1. S-MgCuAl<sub>2</sub>, neutral Mg<sub>Cu</sub>, vs. pure elements, 32 atoms/cell: DFT (PBEsol) formation energy E<sub>f</sub> 1.9 eV
2. SrCaCu<sub>2</sub>O<sub>4</sub> (P4/mmm, #123), neutral V<sub>Cu</sub>, vs. pure elements, 32 atoms/cell: MACE-MPA-0 (machine-learned potential) formation energy E<sub>f</sub> 1.0 eV
3. Sc<sub>2</sub>AlN<sub>3</sub> (P2<sub>1</sub>/m, #11), neutral Sc<sub>Al</sub>, vs. pure elements, 24 atoms/cell: DFT (r2SCAN) formation energy E<sub>f</sub> -1.9 eV
4. Na<sub>2</sub>HgO<sub>2</sub> (I4/mmm, #139), neutral F<sub>i</sub>, vs. pure elements, 25 atoms/cell: PBE+D3(BJ) (remark: doubtful: it includes the strain energy of another functional's geometry) formation energy E<sub>f</sub> -2.1 eV
5. Ga2Al3P4As (Cm), neutral As-on-Al antisite (site 3 of 3), 30-atom cell, from the pure elements: DFT (r2SCAN) (remark: doubtful: it includes the strain energy of another functional's geometry) formation energy E<sub>f</sub> 3.2 eV
6. Ge<sub>3</sub>Si<sub>3</sub>N<sub>8</sub> (P31c, #159), neutral V<sub>N</sub> (next to 1 Ge and 2 Si), vs. pure elements, 28 atoms/cell: DFT (r2SCAN) (remark: doubtful) formation energy E<sub>f</sub> 5.0 eV
7. Mo<sub>3</sub>B<sub>2</sub> (P4/mbm, #127), neutral H<sub>i</sub>, 30-atom cell, B-rich growth conditions: DFT (r2SCAN) formation energy E<sub>f</sub> 1.0 eV
8. MgZn2As2P4 (P-42m), neutral Zn vacancy, 36-atom cell, from the pure elements: DFT (LDA) formation energy E<sub>f</sub> 0.9 eV